DFT results

indium gallium zinc oxide (P2/m), N replacing O complexed with N replacing O (N(O)–N(O)), Ga and Zn ordered in rows, charge +3, spin 1/2, on the O site with 2 Ga and 2 Zn at a mean 1.99 Å and the O site with 1 Ga and 3 In at a mean 2.15 Å, about Cs symmetry, nucleus: In with 6 O at 2.10 to 2.40 Å and 1 N at 2.35 Å, 2.35 Å from the atom with the most spin by HSE06 hybrid DFT => quadrupolar coupling constant C_Q of ¹¹⁵In 160 MHz, electric field gradient asymmetry parameter 0.65, local spin population from Voronoi analysis 0.023 electrons, spin-up minus spin-down s occupation in the atom's PAW sphere 0.005 electrons, net p-electron spin within the atom's projector augmented-wave sphere 0.012 electrons, d contribution to the site's PAW-sphere spin magnetisation 0.010 electrons
dried amorphous SiO2, with strained, exposed Si and 1.4 free OH per nm², C atom (bonded to 3 H and C; one of 2 alike) of intact adsorbed AlMe2(OiPr), coverage 0.69 per nm² by r2SCAN ΔSCF on r2SCAN+rVV10 geometries (remark: not checked against measurements; one small patch, and a learned potential made the glass; the surface is metastable, as it has a lower form; at best metastable, as a reacted form is lower) => C 1s ΔBE relative to C bound to 3 H and C in gas-phase DMAI 0.60 eV, initial-state part of the C 1s shift (relative to C bonded to 3 H and C in gaseous AlMe2(OiPr)) 1.24 eV, final-state (screening) part of the C 1s shift (relative to C bonded to 3 H and C in gaseous AlMe2(OiPr)) -0.64 eV